When Fe14CoPd [Pm-3m, no. 221] is calculated with LAK, the density of states within about 0.4 eV of the Fermi level is 0.520 states/eV per atom, the spin polarisation near the Fermi level is -60.61 % and the largest spin moment on one atom is 2.889 μB. When NbMoN2 [Pmm2, no. 25] is calculated with PW91, the density of states within about 0.4 eV of the Fermi level is 0.400 states/eV per atom.